DFT results

## near-interface V_O, SiO2 on the polar faces of GaN, 2.5 Å into amorphous SiO2 from interface 1 (Ga face, (0001), of GaN), site bonded to 2 Si
TASK results
remark: one site in one model; shallow levels aren't counted; a lower state of another sort isn't counted; the defect moves or rebonds away from this site; a charge may be bound only by the small cell
stable charge with the Fermi level at the VBM of GaN: 2 e
stable charge with the Fermi level at the CBM of GaN: 0.00 e

## N vacancy close to the GaN(0001)/Al2O3 interface, at a depth of 1.5 Å in GaN, measured from interface 1 between its Ga face (0001) and Al2O3
HSE06 results
remark: one site in one model; shallow levels aren't counted; the defect moves or rebonds away from this site; includes a wider rearrangement of the stack
stable charge with the Fermi level at the VBM of GaN: 3 e
stable charge with the Fermi level at the CBM of GaN: 1 e

## V_N near the interface of coherently strained Al0.25Ga0.75N on GaN(0001), 3.5 Å into the Al0.25Ga0.75N from interface 1, the Ga-face (0001) of GaN against Al0.25Ga0.75N, site bonded to 1 Al + 3 Ga
HSE06 results
remark: one site in one model; shallow levels aren't counted
stable charge with the Fermi level at the VBM of GaN: 3 e
stable charge with the Fermi level at the CBM of GaN: 1 e

## Ga dangling bond (backed by three N) with added Cl near the interface of Al2SiO5 on GaN(0001), at a depth of 0.8 Å in GaN, measured from interface 1 between its Ga face (0001) and Al2SiO5
HISS results
remark: one site in one model; shallow levels aren't counted; a lower structure may be missing; the passivant also bonds to other atoms; includes a wider rearrangement of the stack
stable charge with the Fermi level at the VBM of GaN: 2 e
stable charge with the Fermi level at the CBM of GaN: 0.00 e